Computed values

crystal	space group	case	functional	remark	result
perovskite YGaO3	Pnma	(010) surface, against: GaAs	band alignment (HSE06, as a correction to r²SCAN)	about 0.8 eV more on a face of like energy	HSE06 CBO vs. GaAs 1.97 eV
CaLa2ZrO6	P21/c	(010) surface, against: GaAs	band alignment (HSE06, as a correction to r²SCAN)	about 0.3 eV more on a face of like energy	HSE06 CBO vs. GaAs 3.44 eV
LaMg2TaO6	P42/n	(001) surface, against: GaAs	band alignment (HSE06, as a correction to r²SCAN)	about 1.8 eV less on a face of like energy	HSE06 CBO vs. GaAs 3.46 eV
(010) Ca2LuTaO6 surface	Pc	against: GaAs	band alignment (HSE06, as a correction to r²SCAN)	-	HSE06 CBO vs. GaAs 2.91 eV; hole barrier height Φh from GaAs (HSE06) 1.88 eV; limiting energy barrier from GaAs at the lowest-energy facet with the HSE06 hybrid functional 1.88 eV
Gd2TiO5	C2/c	(310) surface	band alignment (HSE06, as a correction to r²SCAN)	the crystal distorts in a learned potential	HSE06 CBO vs. GaAs 1.84 eV; hole barrier height Φh from GaAs (HSE06) 1.45 eV; limiting energy barrier from GaAs at the lowest-energy facet with the HSE06 hybrid functional 1.45 eV
(100) GeSi2O6 surface	Pnma	against: GaAs	band alignment (HSE06, as a correction to r²SCAN)	-	HSE06 CBO vs. GaAs 0.29 eV; hole barrier height Φh from GaAs (HSE06) 4.31 eV; minimum band offset relative to GaAs (HSE06) 0.29 eV
(010) Dy2MgGeO6 surface	P21/c	against: GaAs	band alignment (HSE06, as a correction to r²SCAN)	4f levels left out	HSE06 CBO vs. GaAs 2.86 eV; hole barrier height Φh from GaAs (HSE06) 2.50 eV; limiting energy barrier from GaAs at the lowest-energy facet with the HSE06 hybrid functional 2.50 eV